Calculated properties

amorphous In-Ga-Zn oxide (In:Ga:Zn = 4:2:3), In atom (bonded to 5 O; 3.45 Å from the defect) at an O vacancy (charge +2; the missing O was bonded to 2 In and 1 Ga; nearest metals In at 2.3 Å, In at 2.3 Å, Ga at 2.4 Å, Zn at 2.6 Å and Zn at 3.4 Å)
functional: HSE06 on r2SCAN geometries
remark: such values missed their lab check, which had only other elements; a learned potential made the glass
¹¹⁵In quadrupolar coupling constant C_Q: 250 MHz

native oxide of tungsten, modeled as amorphous WO3 with 4.1 OH per nm², reaction C2H5O* + H* → EtOH at a full inhibitor layer of ethanol (bound by EtOH + OH* → C2H5O* + H2O; 3.4 per nm²), 1.46 nm² cell
functional: transition-state theory on r2SCAN+rVV10
remark: this method missed its lab check on layers' densities and losses; may be too low, as electrons probably enter the slab's coarsely sampled conduction band; one patch of a glass that a learned potential made
Arrhenius Ea,fwd at 250 °C: 0.18 eV
log10 of the forward-reaction A-factor (in 1/s) at 250 °C: 12.9
log10 of the first-order rate constant of the forward reaction in s⁻¹ at 250 °C: 11.2
Arrhenius activation energy for product desorption into the gas phase at 250 °C: 1.83 eV
log10(ν_des / s⁻¹) of the gaseous product at 250 °C: 18.5
log10(k_des/s⁻¹) of the gaseous product at 250 °C: 0.9